| Compound | Space group | System | Functional | Result |
|---|---|---|---|---|
| Mo2RhNiAl4 | R-3m | P = 12 GPa | GGA-PBEsol | N(E) within ~0.2 eV of EF 1.058 states/eV per atom |
| AgCo3 | Pmmm | - | DFT-LDA | net spin moment 1.3 Bohr magnetons per atom |
| Cr2SiO5 | Cmc2_1 | - | r2SCAN meta-GGA | max. atomic spin moment ms 2.900 μ_B |
| Ga2PAs | P3m1 | - | DFT-LDA | elastic stiffness constant C33 181.2 GPa; elastic stiffness constant C44 40.50 GPa; Voigt-Reuss-Hill Poisson ratio ν_VRH 0.244; empirically estimated Vickers hardness 7.571 GPa; polycrystalline longitudinal sound velocity 5.511 km/s; vt (polycrystal) 3.209 km/s |
| Ti2GeO6 | C222 | uniaxially strained by -1.2% along [100] | GGA-PBEsol | frequency of the lowest Γ-point optical mode (negative values denote imaginary frequencies) -38.91 1/cm; average high-frequency dielectric constant 3.235; directionally averaged long-wavelength refractive index 1.798 |
| La2AgCuSi2 | P-6m2 | - | GGA-PBEsol | a 4.244 Å; c lattice constant 8.401 Å; density ρ 6.404 g cm⁻³; average nearest-neighbor distance 2.694 Å; minimum distance from Si to its nearest neighbors 2.450 Å; longest center-to-vertex distance in the Si coordination polyhedron 2.450 Å |
| Mn3Co6Ga2Si | I4/mmm | +1% biaxial strain parallel to (001) | PW91 | N(E) within ~0.4 eV of EF 0.466 states/eV per atom; spin polarisation near the Fermi level 72.87 %; max. atomic spin moment ms 2.728 μ_B |
| Sn3Ge | P-4m2 | -1.6% biaxial strain parallel to (001) | PW91 | frequency of the lowest Γ-point optical mode (negative values denote imaginary frequencies) 41.09 1/cm |